* CuNaP6O16 [C2/m, #12]: r2SCAN meta-GGA volume 11.6 Å³/atom
* Cu4Sr2GeAs3 [P-4m2, #115], neutral v_{As} (5-fold site), 30 atoms/cell: r2SCAN meta-GGA density of states within about 0.4 eV of the Fermi level 0.339 states/eV per atom